Simulation summary

According to PBEsol, Y₂ScIrGa₃SnGe [Pm] has a formation energy of -0.8 eV per atom.
At the r2SCAN+D3(BJ)+SOC level, Hf₂NbMoC₄ [R3m] (remark: doubtful: it includes the strain energy of another functional's geometry) shows a formation energy of -0.7 eV per atom.
According to optB88-vdW, ZrRu₂Si₂ [I4/mmm] (remark: doubtful: it includes the strain energy of another functional's geometry) has a formation energy of -0.7 eV per atom.
According to vdW-DF, ZnAlGaSe₄ [Imma] has a formation energy of -0.7 eV per atom.
According to PET-OMAD-S (machine-learned potential), WMoGe4 [P4/mmm] has a formation energy of -0.1 eV per atom.
At the PBEsol level, YFeF₆ [Fm3̄m] shows a formation energy of -3.1 eV per atom.
At the r²SCAN level, BaAuO2 [C2/m] shows a formation energy of -1.6 eV per atom.
At the PBEsol level, La₂S₂Po [P3̄m1] shows a formation energy of -1.9 eV per atom.